Computed values

According to HSE06-D3(BJ)//r²SCAN+rVV10, the reaction O-Si(SiCl3)(OH)2* + H2O → O-Si(OH)3* + SiHCl3 (co-reactant's ligand exchange; following O-H* + Si2Cl6 → O-Si(SiCl3)Cl2* + HCl and then O-Si(SiCl3)Cl2* + H2O → O-Si(SiCl3)Cl(OH)* + HCl and then O-Si(SiCl3)Cl(OH)* + H2O → O-Si(SiCl3)(OH)2* + HCl; the grafted Si is bonded to one O of the surface; SiCl3 = trichlorosilyl) on α-cristobalite SiO2(101) slab with 4.9 single Si–OH groups per square nanometer of surface (1.63 nm² cell) (remark: r2SCAN+rVV10 missed its lab check on barriers; a higher saddle may lie on the way) has a transition-state energy above the adsorbed reactants of 1.14 eV, a ΔETS (vs. separated reactants) of 0.38 eV and a backward activation energy from the adsorbed product complex of 1.81 eV.